First-principles data

* clean amorphous Al2O3 surface, etch step *AlCl + HCl(g) → *AlCl-Cl + H (on 1 Cl) (HCl splitting its H-Cl bond; once the site has reacted with 1 HCl), at a site with one Al that starts bonded to O at 1.71, O at 1.79, O at 1.82 and Cl at 2.11 Å, 1.11 nm² cell: rev-vdW-DF2//r2SCAN+rVV10 (remark: not checked against measurements; one patch of a glass that a learned potential made) E_ads of the reactant (negative if bound) -0.57 eV
* one W dopant at a first-layer Ru lattice site of the Ru(10-11) slab: r2SCAN+rVV10 on rescaled rev-vdW-DF2 geometries (remark: the same calculation in rev-vdW-DF2 missed its lab check on pure metals) substitution energy of W for Ru relative to bulk W and bulk Ru 0.06 eV, energy change on moving the impurity to this site from an equivalent site 4.4 Å below the surface 0.28 eV
* gaseous InEt, name: ethylindium: binary-encounter-Bethe (BEB) theory on G0W0 levels//ωB97X-D3(BJ) (remark: this method missed its lab check) total electron-impact ionization cross section at the peak 11.4 Å²
* non-crystalline SiO2 layer over a non-crystalline InGaZnO4 underlayer, In atom (bonded to 5 O at 1.97 to 2.34 Å; 3.1 Å from the defect's centre; 0.4 Å into the amorphous SiO2 from the interface) at an O vacancy with added H and F (charge +2; 0.3 Å into the amorphous InGaZnO4 from the interface) in a stack: PBEsol ΔSCF on HSE06 geometries (remark: atoms' shifts narrowly missed their lab check; one small model of the interface; includes a wider rearrangement of the stack) In 3d binding energy shift with respect to the same atom without the defect 0.73 eV, initial-state contribution to the In 3d core-level shift relative to the same atom without the defect 0.74 eV, final-state relaxation contribution to the In 3d BE shift vs. the same atom with no defect -0.01 eV
* monoclinic ZrO2, Cl-vacancy pair (Cl(O)–v(O)), charge -1, on the O site with 3 Zr at 2.05 to 2.16 Å, atom: Zr with 5 O at 2.13 to 2.34 Å and 1 Cl at 2.43 Å, 2.1 Å from the defect: r2SCAN ΔSCF (remark: such values missed their lab check, which had only other elements) Zr 3d BE shift due to initial-state effects, relative to the perfect lattice -1.53 eV
* gas-phase dissociative ionization e⁻ + PMe2(NEtMe) → PMe(NEtMe) + CH3⁺ + 2 e⁻: B2GP-PLYP-D3(BJ)//ωB97X-D3(BJ) (remark: not checked against measurements) thermochemical onset at 0 K 12.63 eV
* the reaction Mo((CH3)3CN)2(N(CH3)2)2* → Mo(CH3C(CH2)(CH3)N)((CH3)3CN)(N(CH3)2)2* + H* on Mo(110) precovered with 4.6 CO per nm², 1.75 nm² cell: harmonic transition-state theory on rev-vdW-DF2 (remark: this method missed its lab check on clean surfaces' barriers; may be too fast, as any rise to the separated fragments isn't counted) log10 of the forward rate constant in s⁻¹ at 200 °C 6.9, log10 of the forward rate constant in s⁻¹ at 300 °C 7.9, log10 of the forward rate constant in s⁻¹ at 400 °C 8.7
* V_O near the SiO2/GaN interface on the polar faces of GaN, 3.0 Å into the amorphous SiO2 from interface 1, the Ga face, (0001), of GaN against SiO2, total charge 0, reaction: among the atoms of Si-Si + HF, a step that breaks Ga-F, Si-Si and O-H and forms Ga-H, Si-F and Si-F: HSE (remark: one path at one site in one model; not checked against measurements) energy change of the reaction (products minus reactants) -1.08 eV